Computed values

a-SiO₂ with CH₃ bonded to surface Si at 4.1 groups/nm², C atom (in a molecule with no bond to the surface; bonded to H and 2 C; one of 4 alike) of intact adsorbed benzotriazole, adsorbate coverage of 0.69 per nm²; r2SCAN ΔSCF on r2SCAN+rVV10 geometries (remark: not checked against measurements; one small patch, and a learned potential made the glass); core-level C 1s binding-energy shift (relative to C bonded to H and 2 C in gaseous benzotriazole, 1.38 and 1.41 Å from its heavy neighbours) -1.31 eV; initial-state part of the C 1s shift (relative to C bonded to H and 2 C in gaseous benzotriazole, 1.38 and 1.41 Å from its heavy neighbours) -0.47 eV; final-state (screening) part of the C 1s shift (relative to C bonded to H and 2 C in gaseous benzotriazole, 1.38 and 1.41 Å from its heavy neighbours) -0.84 eV
Ru(0001) slab with an ordered (2×2) overlayer of O adatoms in threefold hcp positions (¼ monolayer), C atom (bonded to O, and to Ru of the surface) of intact adsorbed CO, adsorbate coverage of 0.99 per nm²; r2SCAN ΔSCF on r2SCAN+rVV10 geometries (remark: not checked against measurements); core-level C 1s binding-energy shift (relative to C bonded to O in gaseous CO, after adding the adsorbate-free surface's work function) -5.55 eV; initial-state part of the C 1s shift (relative to C bonded to O in gaseous CO, after adding the adsorbate-free surface's work function) 0.41 eV; final-state (screening) part of the C 1s shift (relative to C bonded to O in gaseous CO, after adding the adsorbate-free surface's work function) -5.96 eV
pristine α-Al₂O₃(0001), C atom (bonded to 3 H and C; one of 2 alike) of intact adsorbed iPrOH, adsorbate coverage of 0.73 per nm²; r2SCAN ΔSCF on r2SCAN+rVV10 geometries (remark: not checked against measurements); core-level C 1s binding-energy shift (relative to C bonded to 3 H and C in gaseous iPrOH) -0.30 eV; initial-state part of the C 1s shift (relative to C bonded to 3 H and C in gaseous iPrOH) 0.61 eV; final-state (screening) part of the C 1s shift (relative to C bonded to 3 H and C in gaseous iPrOH) -0.91 eV
bare (110)-oriented molybdenum surface, C atom (in C2H6Ga; bonded to 3 H and Ga, and to Mo of the surface) of the adsorbed product of the step GaMe3 → GaMe2* + Me*, adsorbate coverage of 0.89 per nm²; RPBE ΔSCF on r2SCAN+rVV10 geometries (remark: not checked against measurements; the product may have lower forms); core-level C 1s binding-energy shift (relative to C bonded to 3 H and Ga in gaseous GaMe3, after adding the adsorbate-free surface's work function) -1.61 eV